{"formula": "tetragonal-phase MoSi2(110) / TiN(111) (Ti-terminated) coincidence interface containing interstitial C", "case": "one solute atom per 0.71 nm², matched at 4:9 surface cells, rotated by 0.1°, TiN strained by 0.9% and 0.6%", "xc": "DFT (r2SCAN)", "remark": "not checked against measurements; an idealized interface, with no sites tried inside the TiN; the conductor would break within itself first", "E_seg^FS, interstitial solute from bulk MoSi2 to the MoSi2 fracture surface (negative = bound) [eV]": -4.33}
{"formula": "interstitial B at the coincidence interface of tetragonal MoSi2(110) with Si-terminated 3C-SiC(111)", "case": "one solute atom per 0.71 nm², matched at 4:9 surface cells, rotated by 0.1°, SiC strained by -2% and -2.3%", "xc": "DFT (r2SCAN)", "remark": "not checked against measurements; an idealized interface, with no sites tried inside the SiC; a lower, rearranged form isn't counted", "E_seg^FS, interstitial solute from bulk MoSi2 to the MoSi2 fracture surface (negative = bound) [eV]": -1.69}
{"formula": "interfacial O interstitial in the coincidence cell of tetragonal MoSi2(110) on N-terminated WC-type TaN(0001)", "case": "one solute atom per 0.71 nm², matched at 4:9 surface cells, rotated by 0.1°, TaN strained by 2.8% and 2.5%", "xc": "DFT (r2SCAN)", "remark": "not checked against measurements; an idealized interface, with no sites tried inside the TaN; the fracture surfaces are metastable; the host has moments that may be an artifact", "E_seg^FS, interstitial solute from bulk MoSi2 to the MoSi2 fracture surface (negative = bound) [eV]": -4.80}